With LAK, we obtain for HgTe in F-43m (+2.4% biaxial strain in the (001) plane, other dimensions held) an energy relative to the unstrained cell of 9.542 meV/atom and a mean in-plane stress, positive in tension of 1.564 GPa.
With r²SCAN+D3(BJ), we obtain for As$_{2}$SSe$_{2}$ in R$\bar{3}$m ((0001)-plane biaxial strain: -0.75%) an energy relative to the unstrained cell of 1.175 meV/atom and a mean in-plane stress, positive in tension of -1.106 GPa.
With BLYP, we obtain for ZrRu$_{2}$Si in Fm$\bar{3}$m (uniaxially strained by -2% along [001]) an energy relative to the unstrained cell of 5.765 meV/atom and a uniaxial stress, positive in tension of -5.924 GPa.
Calculations on Pb$_{2}$CdS$_{2}$Se in Cm ((001)-plane biaxial strain: +3%, cell clamped out of plane) with mBEEF yield an energy relative to the unstrained cell of 6.899 meV/atom and a mean in-plane stress, positive in tension of 1.311 GPa.